Computed values

Task: estimate the r²SCAN ΔSCF on r²SCAN+rVV10 geometries result for a surface Hf atom (bonded to 6 O, and to F of the adsorbate; 1.1 Å below the adsorbate-free surface's top heavy atom) beside reacted MoF6 (split into F5MoO (with O from the slab, on Hf) and F (on Hf)) on hydroxylated monoclinic HfO2(001), with 7.6 bridging OH per nm² (coverage 0.95 per nm²) (remark: its lab check passed, but had no case like this; its calibration, in a metal, may not carry over; other products may be lower; less sure for a transition metal in a compound).
Answer: E_B(Hf 4f7/2) (adsorbate-free surface E_vac = 0, calibrated to one experimental line) 21.40 eV